Computed values

We ran BEEF-vdW on the (010) surface plane of potassium tetrafluoromanganate(III) (KMnF4) (space group No. 14) (3.8 Å film) (remark: doubtful: it includes the strain energy of another functional's geometry) and found that its specific surface energy is 0.34 J/m^2.

When the (10-10) surface plane of MoVC2 (molybdenum vanadium carbide) (space group No. 164) (5.0 Å film) is calculated with r²SCAN, the specific surface energy is 2.12 J/m^2.

When the (101) surface of SrCo2Sb2 (space group I4/mmm) (8.0 Å film) is calculated with r²SCAN, the specific surface energy is 0.71 J/m^2.

When the (110) surface of Ba3MgAg2 (space group P4/mmm) (11.4 Å film) is calculated with PBEsol, the specific surface energy is 0.44 J/m^2.

When the (100) surface of K2HOBr (space group P21/m) (12.6 Å film) is calculated with r²SCAN, the specific surface energy is 0.22 J/m^2.

We ran PBEsol on the (11-20) surface of Li2S (space group P63/mmc) (5.8 Å film) and found that its specific surface energy is 0.52 J/m^2.

We ran LDA on the (110) surface plane of CaYAuSn intermetallic (space group No. 216) (10.3 Å film) (remark: doubtful: it includes the strain energy of another functional's geometry) and found that its specific surface energy is 0.86 J/m^2.

When the (010) surface plane of La2NSeF (space group No. 12) (8.1 Å film) is calculated with PBEsol, the specific surface energy is 0.84 J/m^2.

When the (11-20) surface plane of CoPtNi3 intermetallic (space group No. 160) (3.9 Å film) is calculated with PBEsol, the specific surface energy is 2.46 J/m^2.

We ran HSE06 on the (110) surface plane of YScIn2N4 (yttrium scandium indium nitride) (space group No. 99) (9.4 Å film) and found that its specific surface energy is 0.90 J/m^2.

We ran PBEsol on the (001) surface plane of beta-Cu4Ti (19.2 Å film) and found that its specific surface energy is 2.12 J/m^2.

When the (100) surface plane of CaRb2Cl2I2 (space group No. 139) (5.3 Å film) is calculated with PET-MAD-S 1.6 (machine-learned potential), the specific surface energy is 0.19 J/m^2.

When the (110) surface plane of Y3AlN (yttrium aluminum nitride) (space group No. 63) (13.6 Å film) is calculated with r²SCAN, the specific surface energy is 1.16 J/m^2.

When the (110) surface plane of Ca2LaZn3 intermetallic (space group No. 123) (10.2 Å film) is calculated with WC (remark: doubtful: it includes the strain energy of another functional's geometry), the specific surface energy is 0.95 J/m^2.

When the (101) surface plane of Zr2Nb2Pd intermetallic (space group No. 139) (6.5 Å film) is calculated with PBEsol, the specific surface energy is 2.37 J/m^2.

We ran SevenNet-l3i5 (machine-learned potential) on the (100) surface plane of VFePtPd intermetallic (space group No. 119) (7.5 Å film) and found that its specific surface energy is 1.79 J/m^2.